Simulation summary

Compound; Space group; Case; Theory; Remark; Result
orthorhombic BaZn2Sb2; Pnma; (010)-oriented surface, thickness t = 6.7 Å; PBEsol; -; ionization potential 4.00 eV
rhombohedral Ba2LaTaO6; R-3; Ca atom occupying a La lattice site (Ca_La), on 1 of 4 sublattice sites; HLE17; -; "net spin moment of the cell 1 μB; largest spin moment on one atom 0.097 μB"
monoclinic gadolinium niobate (GdNbO4); P2/c; (010)-oriented surface, thickness t = 10.9 Å; mTASK; -; net magnetic moment 1.17 μB per atom
trigonal ordered NbWS3.5Te0.5; P3m1; -; rev-vdW-DF2; -; density of states within about 0.4 eV of the Fermi level 0.435 states/eV per atom
orthorhombic CaTi2O4; Cmcm; -; r2SCAN; doubtful: the average over energy may be far from the value at the Fermi level itself, and can even change the other way; density of states within about 0.4 eV of the Fermi level 0.419 states/eV per atom
Ti3WGeSi7; P2; neutral Ti vacancy (next to 10 Si, 2 Ti and 2 W), 36-atom cell; PBEsol; -; density of states within about 0.4 eV of the Fermi level 0.346 states/eV per atom
trigonal Zr3S5Te; P31m; two-dimensional (2D) nanosheet, 2 layers thick; HSE06+D3; -; calculated smallest direct gap 1.931 eV
rhombohedral LaIrNi2; R3m; (11-20)-oriented surface, thickness t = 8.4 Å; HSE06; doubtful: it includes the strain energy of another functional's geometry; surface energy 1.67 J/m²